According to PBEsol ΔSCF on r2SCAN+rVV10 geometries, a surface Ni atom (bonded to 4 Si, and to N of the adsorbate; 0.2 Å above the adsorbate-free surface's top heavy atom) beside intact adsorbed NF3 on clean NiSi(010) surface (indexed in Pnma with b as the shortest axis) (coverage 0.89 × 10¹⁴ cm⁻²) (remark: its lab check passed, but had no case like this; the thin slab distorts; the surface is metastable, as it has a lower form; at best metastable, as a reacted form is lower) has a ΔBE(Ni 2p3/2) vs. the substrate peak of -0.66 eV.